Simulation summary

## RbKCu2C4 (P-4m2, #115), 1:1 superlattice
GGA-PBEsol results
lowest photon energy hν with α ≥ 10 μm⁻¹: 2.233 eV
R at 589 nm: 21.09 %
index of refraction n for 589 nm light: 2.684
extinction coefficient k at 589 nm: 0.185
index of refraction n for 193 nm light: 1.552
extinction coefficient k at 193 nm: 0.605

## AlGaSSe2 (Pmm2, #25), 2:2 superlattice
GGA-PBEsol results
lowest photon energy hν with α ≥ 10 μm⁻¹: 3.303 eV
R at 589 nm: 21.13 %
index of refraction n for 589 nm light: 2.701
extinction coefficient k at 589 nm: 0.000
index of refraction n for 193 nm light: 1.893
extinction coefficient k at 193 nm: 2.260

## tetragonal scheelite BiVO4
mBJ results
lowest photon energy hν with α ≥ 10 μm⁻¹: 2.727 eV
R at 589 nm: 20.98 %
index of refraction n for 589 nm light: 2.690
extinction coefficient k at 589 nm: 0.000
index of refraction n for 193 nm light: 2.464
extinction coefficient k at 193 nm: 1.420
measured: BiVO4 (phase not stated): refractive index = 2.45 (single crystal, at 670 nm, mean refractive index)

## Ge2SeTe (Pm, #6)
LAK results
lowest photon energy hν with α ≥ 10 μm⁻¹: 1.215 eV
R at 589 nm: 43.18 %
index of refraction n for 589 nm light: 4.376
extinction coefficient k at 589 nm: 1.379
index of refraction n for 193 nm light: 1.034
extinction coefficient k at 193 nm: 2.251

## GeS2 (P42/nmc)
DFT-LDA results
lowest photon energy hν with α ≥ 10 μm⁻¹: 2.894 eV
R at 589 nm: 26.73 %
index of refraction n for 589 nm light: 3.121
extinction coefficient k at 589 nm: 0.236
index of refraction n for 193 nm light: 1.954
extinction coefficient k at 193 nm: 2.099
measured: GeS2 (amorphous): refractive index = 2.2 (at 589 nm)

## CaBiSbO4 (Cm), 1 + 1 superlattice
DFT-LDA results
lowest photon energy hν with α ≥ 10 μm⁻¹: 3.126 eV
R at 589 nm: 19.66 %
index of refraction n for 589 nm light: 2.594
extinction coefficient k at 589 nm: 0.001
index of refraction n for 193 nm light: 2.149
extinction coefficient k at 193 nm: 1.576

## ZnCdC2N4 (R-3m, #166), 1:1 superlattice
r2SCAN+D3(BJ) results
lowest photon energy hν with α ≥ 10 μm⁻¹: 4.441 eV
R at 589 nm: 14.20 %
index of refraction n for 589 nm light: 2.209
extinction coefficient k at 589 nm: 0.000
index of refraction n for 193 nm light: 2.008
extinction coefficient k at 193 nm: 1.155

## KNaNb2O6 (P4mm), 2 + 2 superlattice
DD-RSH-CAM results
lowest photon energy hν with α ≥ 10 μm⁻¹: 5.064 eV
R at 589 nm: 12.22 %
index of refraction n for 589 nm light: 2.075
extinction coefficient k at 589 nm: 0.000
index of refraction n for 193 nm light: 2.815
extinction coefficient k at 193 nm: 1.083
measured: Na0.5K0.5NbO3 (alloy, Amm2): refractive index = 2.23 (film, at 670 nm, along c, 298 K, approximate value, waveguide refractometry)